DFT results

## Ba2CoGe2O7 (space group P-421m), (101) surface, ending in O (out of GeO) over Ba, 2 O, Ge (out of GeO) and CoO
r²SCAN+U results
outward displacement of the outermost O atoms relative to the slab centre: -0.14 Å

## YCo3O6 (space group C2/m), (131) surface, ending in 3 O over YCo3
r²SCAN+U results
outward displacement of the outermost O atoms relative to the slab centre: -0.02 Å

## Ba₃Au₄Ga₄(100) surface (space group #71), top layer Ba₃Au₄Ga₄, then Ba₃Au₄Ga₄
r2SCAN results
outward displacement of the outermost Au atoms relative to the slab centre: -0.11 Å

## Bi₄Nb₂O₁₁(010) surface (space group #2), top layer BiO, then O
r2SCAN results
outward displacement of the outermost O atoms relative to the slab centre: -0.16 Å
outward displacement of the outermost Bi atoms relative to the slab centre: -0.32 Å

## Ge₄Te₃S(010) surface (space group #13), top layer Te, then Ge₂S
r²SCAN+rVV10 results
outward displacement of the outermost Te atoms relative to the slab centre: 0.11 Å

## holmium(III) phosphate(100) surface (space group #141), top layer O, then HoPO₂
r2SCAN results
outward displacement of the outermost O atoms relative to the slab centre: -0.02 Å

## ScNb2Al4 (space group I4/mmm), (101) surface, ending in 2 Al over Nb
r2SCAN results
outward displacement of the outermost Al atoms relative to the slab centre: -0.10 Å

## CsSmS₂(101̄4) surface (space group #166), top layer S, then CsSm
r²SCAN+rVV10 results
outward displacement of the outermost S atoms relative to the slab centre: -0.06 Å

## ZrCo₄Zn(100) surface (space group #216), top layer half a plane of Zn, then 2 Co
r2SCAN results
outward displacement of the outermost Zn atoms relative to the slab centre: -0.27 Å

## cubic distrontium silicide(110) surface (space group #225), top layer Sr₂Si, then Sr₂Si
r2SCAN results
outward displacement of the outermost Sr atoms relative to the slab centre: -0.06 Å
outward displacement of the outermost Si atoms relative to the slab centre: -0.18 Å

## SrLaO (space group C2/m), (100) surface, ending in Sr over Sr and 2 La
r²SCAN+rVV10 results
outward displacement of the outermost Sr atoms relative to the slab centre: -0.03 Å

## LuPd₂Si₂(101) surface (space group #139), top layer half a plane of Lu, then Pd
r2SCAN results
outward displacement of the outermost Lu atoms relative to the slab centre: -0.43 Å

## Cr3Rh (space group Pm-3n), (100) surface, ending in half a plane of Cr over Cr2Rh
r2SCAN results
outward displacement of the outermost Cr atoms relative to the slab centre: 0.07 Å

## CaGaGe(101̄4) surface (space group #194), top layer Ga, then Ge, Ge, Ga and 4 Ca
r2SCAN results
outward displacement of the outermost Ga atoms relative to the slab centre: -0.33 Å

## orthorhombic Ruddlesden–Popper La-4310(010) surface (space group #64), top layer O, then La
r2SCAN results
outward displacement of the outermost O atoms relative to the slab centre: -0.04 Å

## lanthanum diarsenide(102̄) surface (space group #14), top layer As, then LaAs
r²SCAN+rVV10 results
outward displacement of the outermost As atoms relative to the slab centre: -0.02 Å

## CaAuAl(101) surface (space group #62), top layer CaAu, then Ca
r2SCAN results
outward displacement of the outermost Au atoms relative to the slab centre: -0.31 Å
outward displacement of the outermost Ca atoms relative to the slab centre: 0.01 Å

## Ca₃Cu₂Zn₂P₄(0001) surface (space group #164), top layer Zn, then P
r2SCAN results
outward displacement of the outermost Zn atoms relative to the slab centre: -0.23 Å

## Bi₃PtO₇(010) surface (space group #20), top layer half a plane of O, then 2 Bi, half a plane of O and 4 O
r2SCAN results
outward displacement of the outermost O atoms relative to the slab centre: -0.23 Å

## cerium triformate(112̄0) surface (space group #160), top layer O, then H, C and O
r²SCAN+U results
outward displacement of the outermost O atoms relative to the slab centre: -0.81 Å

## ordered inverse spinel dimagnesium titanate(001) surface, top layer half a plane of Mg, then O
r2SCAN results
outward displacement of the outermost Mg atoms relative to the slab centre: -0.76 Å

## Y₆WO₁₂(213̄4) surface (space group #148), top layer 2 O, then Y₆WO₈
r2SCAN results
outward displacement of the outermost O atoms relative to the slab centre: -0.02 Å

## Ru₂TiGe(110) surface (space group #225), top layer Ru₂TiGe, then Ru₂TiGe
r2SCAN results
outward displacement of the outermost Ti atoms relative to the slab centre: -0.02 Å
outward displacement of the outermost Ge atoms relative to the slab centre: 0.10 Å
outward displacement of the outermost Ru atoms relative to the slab centre: -0.11 Å

## SrAu2SiTe4 (space group I222), (001) surface, ending in 2 Te over SrAu2Si
r²SCAN+rVV10 results
outward displacement of the outermost Te atoms relative to the slab centre: 0.03 Å